Simulation summary

1. rhombohedral La6MoSe12 (R-3): PET-OMAD-S (machine-learned potential) bulk modulus 32 GPa
2. monoclinic PNO2Br6 (C2/m): HSE06+D3(BJ) formation energy -0.21 eV/atom